DFT results

Calculations on substitutional N on the O site in hexagonal titanium dioxide (TiO2) in P6222 (16.7% N-doped) with PBEsol+U yield a calculated max. energy gap near EF of 2.451 eV and a calculated gap between the highest occupied and lowest unoccupied levels of 0.000 eV. In experiments on undoped TiO2 (anatase, I41/amd), the band gap is 3.2 eV.